Mg₅Y₆Sb (Cmmm, orthorhombic) / DFT (r2SCAN) / maximum ρλ over the transport axes: 39.0 ×10⁻¹⁶ Ω m²
CuAuGa2 (Imm2) / DFT (r2SCAN) / ħω_p: 5.97 eV / rms band velocity at the Fermi level: 9.25 ×10⁵ m/s / ρ_0λ product: 13.8 ×10⁻¹⁶ Ω m² / smallest principal plasma frequency: 5.48 eV / highest plasma frequency ω_p in any direction: 6.21 eV / ρ_0λ along the best axis: 12.8 ×10⁻¹⁶ Ω m²